* BiAsSe3 [R3m]: r2SCAN+D4 formation energy per atom -0.23 eV/atom
* Ta7Mo [Cmmm]: r2SCAN formation energy per atom -0.05 eV/atom